Simulation summary

hydroxylated α-Al2O3(0001) slab carrying 15.3 bridging OH groups per square nanometre, reaction O-H* + Sn(tBu)(NMe2)3 → O-Sn(tBu)(NMe2)2* + HNMe2 (first ligand exchange), computational cell spanning 1.37 nm^2 | r2SCAN+rVV10 (remark: charges from the smooth valence density) | Bader charge of the reacting H atom at the transition state: 0.58 e | Bader charge of the reacting Sn atom at the transition state: 2.00 e | Bader charge of the reacting N atom at the transition state: -1.22 e
diamond(111) otherwise covered with H, reaction CH3* + H* → CH4(g) (recombinative desorption) at two neighbouring top atoms (C-CH3 and C-H), computational cell spanning 0.88 nm^2 | r2SCAN+rVV10 (remark: charges from the smooth valence density) | Bader charge of the reacting H atom at the transition state: 0.13 e